r²SCAN, against HSE06's band edges predicts that a H interstitial defect in lutetium(III) telluride in R-3 has an EC − ED of 1.01 eV, an acceptor level above the VBM of 0.59 eV and a depth of the defect's deepest level from the nearer band edge of 0.59 eV.

r²SCAN, against HSE06's band edges gives interstitial H in NaLuTe2 in R-3m an EC − ED of 1.22 eV, an acceptor level above the VBM of 0.73 eV and a depth of the defect's deepest level from the nearer band edge of 0.73 eV.

r²SCAN+rVV10, against HSE06's band edges gives a H interstitial defect in cesium copper gold sulfide CsCu2AuS2 in C2/m an EC − ED of 1.90 eV, an acceptor level above the VBM of 1.47 eV and a depth of the defect's deepest level from the nearer band edge of 0.83 eV.

r²SCAN+rVV10, against HSE06's band edges predicts that interstitial H in KZnSb in P63/mmc has an EC − ED of 1.20 eV, an acceptor level of interstitial hydrogen above the valence-band maximum of 0.21 eV and a depth of the defect's deepest level from the nearer band edge of 0.21 eV.